Computed values

Task: estimate the r2SCAN result for Ta substituting for Zr in Hf3Zr2CN4 (I4/mmm) (1 in 10) (remark: doubtful).
Answer: electronic density of states near the Fermi level (within about 0.4 eV) 0.261 states/eV per atom

Q: What does PBEsol give for a sodium substitutional on silver in Ti2Ag (No. 139) (1 of 9 replaced)?
A: The electronic density of states near the Fermi level (within about 0.4 eV) is 0.850 states/eV per atom.

Task: estimate the OFR2 result for an iron substitutional on manganese in Ba2CaMnO6 (No. 225) (1 of 4 replaced).
Answer: electronic density of states near the Fermi level (within about 0.4 eV) 0.692 states/eV per atom, spin polarisation in the vicinity of the Fermi level 33.08 %, net spin magnetisation per cell 6.932 Bohr magnetons and maximum site-projected spin moment 2.275 Bohr magnetons

Task: estimate the r2SCAN result for a tungsten substitutional on niobium in YNb2Al4 (No. 139) (1 of 8 replaced).
Answer: electronic density of states near the Fermi level (within about 0.4 eV) 0.472 states/eV per atom

Task: estimate the PBEsol result for a gallium substitutional on zinc in Rh2ZnSn4 (No. 166) (1 of 4 replaced).
Answer: electronic density of states near the Fermi level (within about 0.4 eV) 0.436 states/eV per atom

Task: estimate the PBEsol result for Sc3SiTe2 (No. 12).
Answer: electronic density of states near the Fermi level (within about 0.4 eV) 0.397 states/eV per atom

Task: estimate the HSE06 result for a ruthenium substitutional on iridium in MgIrCuAl (No. 216) (1 of 8 replaced) (remark: doubtful).
Answer: electronic density of states near the Fermi level (within about 0.4 eV) 0.284 states/eV per atom

Q: What does r2SCAN give for a neutral platinum-on-iron antisite defect (next to 4 Fe and 8 Pd) in Fe3PtPd2 (No. 47) (36-atom host supercell)?
A: The electronic density of states near the Fermi level (within about 0.4 eV) is 0.635 states/eV per atom, the spin polarisation in the vicinity of the Fermi level is -59.43 %, the net spin magnetisation per cell is 61.16 Bohr magnetons and the maximum site-projected spin moment is 3.381 Bohr magnetons.

Q: What does TM give for Zr2InAl (No. 119)?
A: The electronic density of states near the Fermi level (within about 0.4 eV) is 0.630 states/eV per atom.

Q: What does vdW-DF2 give for a neutral vacant selenium site (site 6 of 7) in Mo2V2Se7Te (No. 8) (24-atom host supercell)?
A: The electronic density of states near the Fermi level (within about 0.4 eV) is 0.340 states/eV per atom, the net spin magnetisation per cell is 0.003 Bohr magnetons and the maximum site-projected spin moment is 0.004 Bohr magnetons.

Q: What does PBEsol give for an iron substitutional on nickel (12-fold site) in ZrNi5Si (No. 123) (1 of 20 replaced)?
A: The electronic density of states near the Fermi level (within about 0.4 eV) is 0.371 states/eV per atom.

Task: estimate the SOGGA result for a copper substitutional on palladium in L11 PdAg (1 of 16 replaced).
Answer: electronic density of states near the Fermi level (within about 0.4 eV) 0.475 states/eV per atom

Q: What does vdW-DF-cx give for SrCa3Pt (Pm-3m)?
A: The electronic density of states near the Fermi level (within about 0.4 eV) is 0.682 states/eV per atom.

Q: What does HSE06 give for a neutral molybdenum-on-titanium antisite defect in TiMoNi2Al4 (No. 25) (32-atom host supercell)?
A: The electronic density of states near the Fermi level (within about 0.4 eV) is 0.417 states/eV per atom.

Q: What does MGGAC give for a neutral palladium-on-nickel antisite defect in PdNi2Si2 (No. 127) (30-atom host supercell)?
A: The electronic density of states near the Fermi level (within about 0.4 eV) is 0.165 states/eV per atom.

Task: estimate the r2SCAN result for a neutral vacant indium site in HfNbIn (No. 107) (27-atom host supercell).
Answer: electronic density of states near the Fermi level (within about 0.4 eV) 0.801 states/eV per atom

Q: What does HSE06 give for a neutral vacant platinum site in Ca2PtAu (No. 225) (32-atom host supercell)?
A: The electronic density of states near the Fermi level (within about 0.4 eV) is 0.407 states/eV per atom.

Task: estimate the PBEsol result for Mg substituting for Co in Co2HfSi2 (I4/mmm) (1 in 10).
Answer: electronic density of states near the Fermi level (within about 0.4 eV) 0.553 states/eV per atom

Task: estimate the HSE06 result for a nickel substitutional on silicon (next to 3 Co, 3 Mo, 1 Ru and 3 Si) in Mo3RuCo2Si3 (No. 156) (1 of 12 replaced) (remark: doubtful: the cells may differ in a second way, such as a distortion that only some of them made, so their differences needn't come from the stated change).
Answer: electronic density of states near the Fermi level (within about 0.4 eV) 0.394 states/eV per atom

Q: What does PBEsol give for a lithium substitutional on silver in TbAgCu4 (No. 216) (1 of 4 replaced)?
A: The electronic density of states near the Fermi level (within about 0.4 eV) is 1.471 states/eV per atom, the spin polarisation in the vicinity of the Fermi level is -68.06 %, the net spin magnetisation per cell is 23.82 Bohr magnetons and the maximum site-projected spin moment is 5.920 Bohr magnetons.

Q: What does PBEsol give for Au substituting for Ni in Ir2CoNiAl4 (P4/mmm) (1 in 4)?
A: The electronic density of states near the Fermi level (within about 0.4 eV) is 0.415 states/eV per atom, the spin polarisation in the vicinity of the Fermi level is 5.27 %, the net spin magnetisation per cell is 1.798 Bohr magnetons and the maximum site-projected spin moment is 0.467 Bohr magnetons.

Task: estimate the LDA result for Sc3SiC (No. 221).
Answer: electronic density of states near the Fermi level (within about 0.4 eV) 0.440 states/eV per atom

Task: estimate the PBEsol result for TaNbGa (No. 42).
Answer: electronic density of states near the Fermi level (within about 0.4 eV) 0.825 states/eV per atom and E_mix (ref. Nb2Ga and Ta2Ga, both I4/mmm) 0.067 meV/atom

Q: What does HSE06 give for a neutral Ti interstitial in Nb3TiC2Ge2 (P3m1) (32-atom cell)?
A: The electronic density of states near the Fermi level (within about 0.4 eV) is 0.341 states/eV per atom.